{"formula": "GeBiSbSe₄", "case": "freestanding sheet", "xc": "r²SCAN", "remark": "doubtful", "electron affinity [eV]": 4.71}
{"formula": "MoSeTe", "sg": "P3̄m1", "case": "freestanding sheet, 3 layers", "xc": "RPBE", "remark": "doubtful", "electron affinity [eV]": 4.29}